compound  space group  case  theory  remark  relative energy taking the R3m atomic ordering with 20% unlike-species pairs as zero [meV per atom]
Cd2HgZn2Te5  R3m  R3m order with 10% unlike pairs  HSE06  doubtful: it includes the strain energy of another functional's geometry  0.197
Pb4SSe2Te  R-3m  R3m order with 40% unlike pairs  SevenNet-l3i5 (machine-learned potential)  -  1.574
Be₂MgS₅Zn₂  R3m  R3m chemical order, 30% hetero-pairs  r²SCAN  -  -1.726
GaAl2B2Sb5  R3m  R3m order with 30% unlike pairs  PET-OMAD-S (machine-learned potential)  -  2.025
CdHg₂MgSe₄  R3m  R3m chemical order, 40% hetero-pairs  SevenNet-0+D3(BJ) (machine-learned potential)  -  6.825
ScIn2Al2N5  R3m  R3m order with 40% unlike pairs  HSE06  doubtful: it includes the strain energy of another functional's geometry  -10.33
Al₅As₂N₂P  R3m  R3m chemical order, 40% hetero-pairs  MACE-MPA-0 (machine-learned potential)  -  -10.80
Ge4SSeTe2  R3m  R3m order with 40% unlike pairs  PBEsol  -  -1.859